Calculated properties

HSE12s gives Co2AgCu (space group R3m) a net magnetization of 1.0 μB/atom.
r2SCAN predicts that a (100)-oriented BaCo₂Ge₂ surface (space group I4/mmm) (4.0 Å film) (remark: doubtful) has a net magnetization of 0.3 μB/atom.
HSE06 predicts that CoPt3Cu2 (space group Pmm2) has a net magnetization of 0.5 μB/atom.
PBEsol predicts that a (100)-oriented FeRh₃Sc₄ surface (space group I4/mmm) (11.2 Å film) has a net magnetization of 0.1 μB/atom.